{"compound": "Ga2MnTi", "space_group": "#123", "method": "MACE-MPA-0 (machine-learned potential)", "volume per atom [Å^3/atom]": 14.7}
{"compound": "Au2Co2Mo", "space_group": "#164", "method": "LAK", "density of states within about 0.2 eV of the Fermi energy [states/eV per atom]": 0.711, "DOS spin polarization near EF [%]": -31.37, "max. atomic spin moment ms [μ_B]": 1.983}